PdPtTe2 (P-3m1, trigonal) (P = 4 GPa) was studied in PBEsol, where its lattice parameter a equals 4.163 angstrom, its unit-cell parameter c equals 5.548 angstrom, its density equals 11.10 g/cc, its ⟨dNN⟩ equals 2.764 angstrom, its shortest Pd–X distance (X in the first shell) equals 2.774 angstrom and its largest Pd–ligand distance in the first coordination shell equals 2.789 angstrom.